Computed values

grain boundary diffusion of O in bcc Mo along the Σ5(310)[001] symmetric tilt boundary; PBEsol (remark: the same calculation in r2SCAN missed its lab check); excess energy of O on a substitutional site over the most favorable O configuration there 1.30 eV; relative energy of interstitial O, referenced to the most stable O state there 0.00 eV
oxygen diffusing along a symmetric Σ3 (111)[1-10] tilt boundary in FCC rhodium; PBEsol (remark: the same calculation in r2SCAN missed its lab check); excess energy of O on a substitutional site over the most favorable O configuration there 0.21 eV; relative energy of interstitial O, referenced to the most stable O state there 0.00 eV